Simulation summary

Calculations on Ca5Cu (space group #51) with DFT (r2SCAN) yield a total magnetic moment per atom of 0.12 Bohr magnetons per atom. With r2SCAN+SOC, we obtain for Cs2Mg3F8 (space group C2/m) a spin splitting of the valence band of 0.00 meV, a valence-band spin-splitting coefficient α of 0.00 eV Å, a CB spin splitting of 0.00 meV and a spin-splitting coefficient α for conduction electrons of 0.00 eV Å. Calculations on TlCdAlF6 (space group #74) with r2SCAN shifted to the HSE06 gap yield an a-axis refractive index at 589 nm of 1.61, a refractive index along the b axis at 589 nm of 1.60 and a RI at 589 nm (along c) of 1.61. Calculations on C6H12Br2N4NiO2 (space group #14) with r2SCAN+rVV10 yield a dE_g/dP of 3.0 meV/GPa, a theoretical V(dE_g/dV) of -0.04 eV, a theoretical change in the smallest direct energy gap per unit volumetric strain of 0.03 eV, a slope of ln(magnetic moment) vs. ln(volume) of 0.00 and a bulk modulus (K) of 14.9 GPa. With r2SCAN+SOC, we obtain for TeS2 (space group #164) a r²SCAN bandgap including SOC of 0.30 eV. Calculations on Au7InGe2 (space group #139) with DFT (r2SCAN) yield an E_form of 0.03 eV per atom. With DFT (r2SCAN), we obtain for Sr2Cr2O5N (space group #123) an average spin moment m_s per Cr site including the moments it induces of 1.41 Bohr magnetons. With hybrid DFT (HSE06), we obtain for CrOsO4 (space group #65) a largest sphere-integrated Cr moment magnitude of 2.43 Bohr magnetons and a largest sphere-integrated Os moment magnitude of 0.49 Bohr magnetons. Calculations on NiC2N2H4S4 (space group #14) with r2SCAN+rVV10 yield an occupation n_3d per Ni atom of 8.8, a DOS-weighted average of E − E_VBM over occupied Ni 3d states of -1.08 eV, an occupation n_2p per C atom of 2.0, a DOS-weighted average of E − E_VBM over occupied C 2p states of -6.27 eV, an occupation n_2p per N atom of 4.0 and a DOS-weighted average of E − E_VBM over occupied N 2p states of -7.58 eV. With DFT (r2SCAN), we obtain for NiIr3B3 (space group #148) an average interband ε₂ between 800 and 2500 nm of 51. With DFT (r2SCAN), we obtain for Ca3Cu4Zn4 (space group #217) a reflectance at 450 nm of 56 %, a reflectance at 550 nm of 61 %, a reflectance at 633 nm of 74 % and a reflectance at 650 nm of 75 %. With DFT (r2SCAN), we obtain for ZrNi6Sn (space group #123) a mean Bader atomic volume of zirconium of 11.9 Å3, a mean Bader atomic volume of nickel of 12.4 Å3 and a mean Bader atomic volume of tin of 14.9 Å3.